Computed values

Bi₂MnO₆Zn [R3] by PBE+U → magnetic moment 0.30 μB/atom
Hf2Ti3NbN6 [C2/m] by PET-MAD-S 1.6 (machine-learned potential) → bulk modulus 241 GPa